First-principles data

Calculations on δ′-NbN (space group P63/mmc) with r2SCAN + SOC (remark: The undoped crystal's own electrons and holes change the coefficient by 10 μV/K or more up to 10²¹ per cm³ at 300 K, up to 10²¹ at 600 K and up to 10²¹ at 900 K, and the second set's often at heavier doping and lower temperature too. Those values hang on the overlap, and on giving electrons and holes the same relaxation time. r2SCAN can close a real gap. HSE06 gives these bands no gap) yield an intrinsic carrier density at 300 K of 2.8e+21 cm^-3, an intrinsic carrier density at 600 K of 2.8e+21 cm^-3 and an intrinsic carrier density at 900 K of 2.9e+21 cm^-3. With r2SCAN, we obtain for γ-MoC (space group P-6m2) a thermal pressure coefficient along the a axis at 300 K of 4.1 MPa/K, a thermal pressure coefficient along the b axis at 300 K of 4.1 MPa/K and a temperature derivative of thermal pressure in the c direction at 300 K of 4.6 MPa/K.